- a-InGaZnO4 model prepared by cooling at 270 K/ps, O atom (bonded to 2 In and 2 Zn; 3.94 Å from the defect) at interstitial H (charge +1; as a hydroxyl; nearest metals Zn at 2.3 Å, In at 2.6 Å, Ga at 2.6 Å, Zn at 2.7 Å and In at 3.0 Å): HSE06 on r2SCAN geometries (remark: such values missed their lab check; a learned potential made the glass) C_Q(¹⁷O) -1.64 MHz